BEEF-vdW on rescaled rev-vdW-DF2 geometries gives O/CoSi2(111) (Si-terminated surface) (lowest-energy site at a coverage of 2.0 O/nm²) (remark: the same calculation in rev-vdW-DF2 missed its lab check on pure metals; the thin clean slab is slightly more stable with its upper planes slid) an adsorption energy of O relative to H2O(g) − H2(g) (negative = exothermic) of -0.08 eV.

rev-vdW-DF2 predicts that atomic N on the W(110) surface (1.8 N atoms/nm², most stable site) (remark: this method missed its lab check on pure metals) has a binding energy of N to the surface with respect to gaseous NH3 minus 3/2 H2 (negative when exothermic) of -1.13 eV.

rev-vdW-DF2//r²SCAN+rVV10 predicts that AlMe2Cl adsorbed on hydroxylated bixbyite Y2O3(111), with 3.1 bridging OH per nm² (associative (non-dissociative) adsorption at 0.52 nm⁻²) (remark: not checked against measurements) has a ΔE_ads relative to ½ [Al(CH3)2Cl]2(g) of -2.33 eV.

HSE06-D3(BJ) on r²SCAN+rVV10 geometries gives a single Ar atom on freestanding graphene with a pore formed by removing one C₆ ring and replacing the 6 edge atoms with N (remark: r2SCAN+rVV10 missed its lab check on the few such cases measured) a ΔE_ads in the physisorption well (negative when bound) of -0.140 eV.